One Ne atom in low-density a-SiO₂ (saddle point at a single cell's diffusion bottleneck, whose center is 2.93 Å from the closest atom of the guest-free glass, closest contact d(Ne–O) = 2.95 Å) was studied in r²SCAN+rVV10 (remark: the glass is a bond-switching model; a lower path may be missing; the top is approximate, as no saddle converged), where its harmonic wavenumber of the guest with the glass held still (highest mode) equals 60 cm-1 and its harmonic wavenumber of the guest with the glass held still (2nd highest mode) equals 40 cm-1.